Computed values

compound; space group; theory; result
Sr2Pd3Sb3; Immm; r²SCAN+rVV10; "Bader volume averaged over Sr sites 19.6 Å^3; Bader volume averaged over Pd sites 23.8 Å^3; Bader volume averaged over Sb sites 28.8 Å^3"
SrCa4Rh2; Ima2; r2SCAN meta-GGA; "Bader volume averaged over Sr sites 29.4 Å^3; Bader volume averaged over Ca sites 22.9 Å^3; Bader volume averaged over Rh sites 49.4 Å^3"
CePdGeH; P4/nmm; r2SCAN meta-GGA; "Bader volume averaged over Ce sites 20.2 Å^3; Bader volume averaged over Pd sites 18.6 Å^3; Bader volume averaged over Ge sites 19.9 Å^3; Bader volume averaged over H sites 8.1 Å^3"
VNiRhZn; P4mm; r2SCAN meta-GGA; "Bader volume averaged over V sites 9.6 Å^3; Bader volume averaged over Ni sites 13.2 Å^3; Bader volume averaged over Rh sites 16.8 Å^3; Bader volume averaged over Zn sites 11.4 Å^3"
alpha-HfNBr; -; r²SCAN+rVV10; "Bader volume averaged over Hf sites 11.4 Å^3; Bader volume averaged over N sites 15.0 Å^3; Bader volume averaged over Br sites 36.6 Å^3"
Ba2Sr2Au; P4/mmm; r2SCAN meta-GGA; "Bader volume averaged over Ba sites 54.1 Å^3; Bader volume averaged over Sr sites 43.7 Å^3; Bader volume averaged over Au sites 61.2 Å^3"
LaMgNiZn2; Imm2; r2SCAN meta-GGA; "Bader volume averaged over La sites 22.9 Å^3; Bader volume averaged over Mg sites 7.0 Å^3; Bader volume averaged over Ni sites 21.6 Å^3; Bader volume averaged over Zn sites 22.8 Å^3"
Ba2Pt4CuGa3; P-4m2; r2SCAN meta-GGA; "Bader volume averaged over Ba sites 23.6 Å^3; Bader volume averaged over Pt sites 25.0 Å^3; Bader volume averaged over Cu sites 14.5 Å^3; Bader volume averaged over Ga sites 14.7 Å^3"
K3PrTm2Se6; C2/m; r²SCAN+rVV10; "Bader volume averaged over K sites 21.2 Å^3; Bader volume averaged over Pr sites 20.5 Å^3; Bader volume averaged over Tm sites 15.4 Å^3; Bader volume averaged over Se sites 38.3 Å^3"
RbCeTe2; R-3m; r²SCAN+rVV10; "Bader volume averaged over Rb sites 30.1 Å^3; Bader volume averaged over Ce sites 23.2 Å^3; Bader volume averaged over Te sites 52.8 Å^3"
ZnSbF7; Imma; r2SCAN meta-GGA; "Bader volume averaged over Zn sites 8.8 Å^3; Bader volume averaged over Sb sites 8.2 Å^3; Bader volume averaged over F sites 15.7 Å^3"
Ca2GeAs2; Cmc21; r2SCAN meta-GGA; "Bader volume averaged over Ca sites 14.6 Å^3; Bader volume averaged over Ge sites 23.3 Å^3; Bader volume averaged over As sites 34.6 Å^3"